Calculated properties

Formula  Case  Method  d_min(H-Mo) at the H solute [Å]  net Bader charge of the H solute [e]  Hydrogen solute atomic volume from Voronoi analysis [Å³]
hydrogen solute at the Σ5 (310)[001] coincidence-site-lattice symmetric tilt boundary in bcc molybdenum  most stable site, solute coverage of 1 atom per 0.78 nm²  r2SCAN  2.00  -0.45  10.3